With r²SCANh, we obtain for rhombohedral ordered Sc0.5In0.5N (R-3m) (-2% (0001) biaxial strain) a calculated band gap of 2.84 eV.
With HSEsol, we obtain for hexagonal MoSSe (P-6m2) ([11-20] axis strained by -1.5%, remaining dimensions unchanged) a calculated smallest direct gap of 1.533 eV.
With MACE-MPA-0 (machine-learned potential), we obtain for rhombohedral ordered In0.5Al0.5As0.5Sb0.5 (R3m) (remark: without LO-TO splitting) a highest zone-center phonon frequency of 330 cm⁻¹.
With GGA-PBEsol, we obtain for monoclinic CoNiAl2 (Pm) a net magnetic moment of 0.08 μB per atom.